1T-TiTe2 [P-3m1] | RPBE (remark: it relaxed far from the starting structure) | net magnetization: 0.00 μB per atom
triclinic CuWO4 [P-1] | B3LYP (remark: in its own antiferromagnetic order) | net magnetization: 0.00 μB per atom
half-Heusler CoTiSb [F-43m] | AM05 | net magnetization: 0.00 μB per atom
Ni2P [P-62m] | vdW-DF-cx | net magnetization: 0.00 μB per atom
skutterudite Ru4PrP12 | revPBE+D3 (remark: 4f moments left out) | net magnetization: 0.00 μB per atom
rutile-type OsO2 | SCAN (remark: in its own antiferromagnetic order) | net magnetization: 0.00 μB per atom
Ti4Ni2O [Fd-3m] | vdW-DF3-opt2 | net magnetization: 0.05 μB per atom
fayalite (Fe2SiO4) | r2SCAN+rVV10 (remark: in its own antiferromagnetic order) | net magnetization: 0.00 μB per atom
211 MAX phase AlCr2C | revTPSS (remark: in its own antiferromagnetic order) | net magnetization: 0.00 μB per atom
AgGdGe [P-62m] | r²SCAN (remark: in its own antiferromagnetic order) | net magnetization: 0.00 μB per atom
mullite-type Fe4Bi2O9 | LAK (remark: in its own antiferromagnetic order) | net magnetization: 0.00 μB per atom
MnCsBr3 [P6_3/mmc] | rVV10 (remark: in its own antiferromagnetic order) | net magnetization: 0.00 μB per atom